{"formula": "N3TaZn2", "sg": "Cmc2_1, #36", "case": "pair: Ta Zn", "xc": "a learned potential", "lowest two-atom swap energy from a machine-learned potential (MLIP-relaxed cells, no DFT relaxation) [eV]": 1.94, "MLIP energy of the most stable alternative ordering relative to the crystal (smallest cells, or any cell if clearly below the crystal, relaxed with the MLIP but not DFT) [meV per atom]": 0.0}
{"formula": "AsSc3Te3", "sg": "I4_132, #214", "case": "pair: As Te", "xc": "a learned potential", "lowest two-atom swap energy from a machine-learned potential (MLIP-relaxed cells, no DFT relaxation) [eV]": 0.94, "MLIP energy of the most stable alternative ordering relative to the crystal (smallest cells, or any cell if clearly below the crystal, relaxed with the MLIP but not DFT) [meV per atom]": 30}
{"formula": "Ag2BeGeSe4", "sg": "I-4, #82", "case": "pair: Be Ge", "xc": "a learned potential", "lowest two-atom swap energy from a machine-learned potential (MLIP-relaxed cells, no DFT relaxation) [eV]": 1.08, "MLIP energy of the most stable alternative ordering relative to the crystal (smallest cells, or any cell if clearly below the crystal, relaxed with the MLIP but not DFT) [meV per atom]": 18}
{"formula": "sulvanite-type copper vanadium selenide", "case": "pair: Cu V", "xc": "a learned potential", "lowest two-atom swap energy from a machine-learned potential (MLIP-relaxed cells, no DFT relaxation) [eV]": 2.58, "MLIP energy of the most stable alternative ordering relative to the crystal (smallest cells, or any cell if clearly below the crystal, relaxed with the MLIP but not DFT) [meV per atom]": 112}
{"formula": "PtSeSn", "sg": "P2_13, #198", "case": "pair: Se Sn", "xc": "a learned potential", "lowest two-atom swap energy from a machine-learned potential (MLIP-relaxed cells, no DFT relaxation) [eV]": 1.33, "MLIP energy of the most stable alternative ordering relative to the crystal (smallest cells, or any cell if clearly below the crystal, relaxed with the MLIP but not DFT) [meV per atom]": -11}
{"formula": "Pd2ZrIn", "sg": "Fm-3m", "case": "pair: In Zr", "xc": "a learned potential", "lowest two-atom swap energy from a machine-learned potential (MLIP-relaxed cells, no DFT relaxation) [eV]": 1.75, "MLIP energy of the most stable alternative ordering relative to the crystal (smallest cells, or any cell if clearly below the crystal, relaxed with the MLIP but not DFT) [meV per atom]": 72}
{"formula": "AlCo2Ge2", "sg": "P-3m1, #164", "case": "pair: Al Ge", "xc": "a learned potential", "lowest two-atom swap energy from a machine-learned potential (MLIP-relaxed cells, no DFT relaxation) [eV]": -0.07, "MLIP energy of the most stable alternative ordering relative to the crystal (smallest cells, or any cell if clearly below the crystal, relaxed with the MLIP but not DFT) [meV per atom]": -30}
{"formula": "Y2Cu2In", "sg": "P4/mbm", "case": "pair: Cu In", "xc": "a learned potential", "lowest two-atom swap energy from a machine-learned potential (MLIP-relaxed cells, no DFT relaxation) [eV]": 1.39, "MLIP energy of the most stable alternative ordering relative to the crystal (smallest cells, or any cell if clearly below the crystal, relaxed with the MLIP but not DFT) [meV per atom]": 133}
{"formula": "Ir7Rh", "sg": "Fm-3m, #225", "xc": "a learned potential", "lowest two-atom swap energy from a machine-learned potential (MLIP-relaxed cells, no DFT relaxation) [eV]": -0.05, "MLIP energy of the most stable alternative ordering relative to the crystal (smallest cells, or any cell if clearly below the crystal, relaxed with the MLIP but not DFT) [meV per atom]": -3}
{"formula": "AgAlMg2Se4", "sg": "I-42m, #121", "case": "pair: Ag Mg", "xc": "a learned potential", "lowest two-atom swap energy from a machine-learned potential (MLIP-relaxed cells, no DFT relaxation) [eV]": 0.46, "MLIP energy of the most stable alternative ordering relative to the crystal (smallest cells, or any cell if clearly below the crystal, relaxed with the MLIP but not DFT) [meV per atom]": 14}